Calculated properties

β-dimolybdenum nitride, [110] axis strained by +2.4%, remaining dimensions unchanged by r2SCAN -> R(589 nm) 57.91 %, refractive index at 589 nm 4.303, optical constant k at λ = 589 nm 3.574, refractive index at 193 nm 1.493, optical constant k at λ = 193 nm 2.479
trigonal Ag3 Cu4 Sn3 (space group P3m1), same cell size and shape as Cu4In3Sn3 by r2SCAN -> R(589 nm) 81.16 %, refractive index at 589 nm 1.136, optical constant k at λ = 589 nm 4.422, refractive index at 193 nm 0.742, optical constant k at λ = 193 nm 1.630
AuGa2PSe2 (space group I-4m2) by WC -> R(589 nm) 32.84 %, refractive index at 589 nm 3.470, optical constant k at λ = 589 nm 0.828, refractive index at 193 nm 1.838, optical constant k at λ = 193 nm 2.625
AlIn5N5As (space group P-6m2) by rev-vdW-DF2 -> R(589 nm) 36.75 %, refractive index at 589 nm 3.243, optical constant k at λ = 589 nm 1.583, refractive index at 193 nm 1.472, optical constant k at λ = 193 nm 1.905
orthorhombic B3 In3 P1 Sb5 (space group Pmm2) by PBEsol -> R(589 nm) 72.75 %, refractive index at 589 nm 3.167, optical constant k at λ = 589 nm 5.396, optical constant k at λ = 193 nm 2.325
tetragonal Cu1 Pt2 Sc1 (space group P4/mmm), same cell size and shape as ScPt2Hg by r2SCAN -> R(589 nm) 62.89 %, refractive index at 589 nm 3.409, optical constant k at λ = 589 nm 4.160, refractive index at 193 nm 1.089, optical constant k at λ = 193 nm 1.878
magnesium metasilicate post-perovskite (space group Cmcm), ε_biax = -3% in the (001) plane, all other strains zero by SCAN+rVV10 -> R(589 nm) 7.436 %, refractive index at 589 nm 1.750, optical constant k at λ = 589 nm 0.000, refractive index at 193 nm 1.904, optical constant k at λ = 193 nm 0.000 [experiment: unstrained MgSiO3 (enstatite): refractive index 1.65 (approximate average index)]
Ga4S2Se3Te (space group Pm) by mTASK -> R(589 nm) 23.01 %, refractive index at 589 nm 2.795, optical constant k at λ = 589 nm 0.345, refractive index at 193 nm 2.373, optical constant k at λ = 193 nm 1.473
rhombohedral Al3 As1 B4 N6 (space group R3m), +0.8% isotropic strain within the (0001) plane by r2SCAN -> R(589 nm) 12.06 %, refractive index at 589 nm 2.061, optical constant k at λ = 589 nm 0.064, refractive index at 193 nm 2.911, optical constant k at λ = 193 nm 0.911
tetragonal Al5 Co2 Ta1 (space group I4/mmm) by LDA -> R(589 nm) 54.74 %, refractive index at 589 nm 3.527, optical constant k at λ = 589 nm 3.267, refractive index at 193 nm 1.608, optical constant k at λ = 193 nm 2.610
orthorhombic In6 P1 Sb5 (space group Pmmm) by v2-sregTM (remark: doubtful) -> R(589 nm) 73.21 %, refractive index at 589 nm 3.002, optical constant k at λ = 589 nm 5.367, optical constant k at λ = 193 nm 2.025
tetragonal La1 S1 Sb1 (space group P4/nmm) by PBEsol -> R(589 nm) 34.16 %, refractive index at 193 nm 1.594, optical constant k at λ = 193 nm 2.385